[r²SCAN] Zr3CoSi3 (space group C2/m): bulk modulus = 156 GPa
[r²SCAN+rVV10] Er3As2Te (space group P-3m1): bulk modulus = 83 GPa
[r²SCAN] cobalt monoboride (CoB) (space group Pnma): bulk modulus = 327 GPa
[r²SCAN] TiW8 (space group R-3): bulk modulus = 294 GPa
[r²SCAN] PtAs (space group P63/mmc): bulk modulus = 157 GPa
[r²SCAN] Ho4RhGa12 (space group Im-3m): bulk modulus = 92 GPa
[r²SCAN+rVV10] MgZnO2 (space group Pna21): bulk modulus = 139 GPa
[r²SCAN] CuAlGeSe4 (space group I-4): bulk modulus = 45 GPa
[r²SCAN] KLiZnO2 (space group C2/m): bulk modulus = 68 GPa
[r²SCAN] CdGe2O5 (space group P-1): bulk modulus = 139 GPa
[r²SCAN+rVV10] cesium hexafluoroantimonate (CsSbF6) (space group R-3): bulk modulus = 19 GPa
[r²SCAN] scheelite-type potassium perruthenate: bulk modulus = 26 GPa